Crystal, Case, Functional, Average bond length at the dopant site (10 nearest neighbors) [Å], Relative change in volume per atom [%]
φ-In2Ag, "Cd dopant on an Ag site, 25% Cd-doped", DFT-r2SCAN, 3.012, 2.406